Calculated properties

Within Boltzmann equation in r²SCAN+rVV10, potassium aluminate (space group #33) (temperature: 300) is found to have an average lattice thermal conductivity at 300 K from the Boltzmann transport equation with r2SCAN of 2.02 W m-1 K-1, a r2SCAN BTE phonon thermal conductivity κ_ph in the direction of poorest heat conduction at 300 K of 1.89 W m-1 K-1, an anisotropy factor κ_lat(max)/κ_lat(min) at T = 300 K from the BTE with the r2SCAN meta-GGA of 1.10, a mean fractional phonon linewidth ⟨Γ/ω⟩ at T = 300 K from vdW-corrected r²SCAN of 7.2 % and a proportion of κ_lat due to interband phonon tunnelling at 300 K (r2SCAN with vdW interactions) of 38 %.